Computed values

## orthorhombic Ba4 N2 Se1 [Cmcm]
PBEsol results
remark: without LO-TO splitting
top zone-centre optical mode: 409 1/cm

## CsMg4As3 [P4/mmm]
r²SCAN results
remark: doubtful: two programs disagree under PBEsol
c-axis phonon thermal conductivity κ_ph at T = 300 K: 0.819 W/mK

## orthorhombic Pb1 Se1 Sn3 Te3 [Amm2]
Hartree-Fock results
remark: doubtful: it includes the strain energy of another functional's geometry
alloy formation enthalpy from the Cmmm parent compounds PbSn3Te4 and PbSn3Se4: -29.45 meV/atom

## tetragonal Al1 Ga1 P2 [P-4m2], [100]–[001] shear strain: +4.5%
GFN1-xTB (tight binding) results
ΔE vs. the undeformed cell: 6.689 meV/atom
shearing stress: 2.207 GPa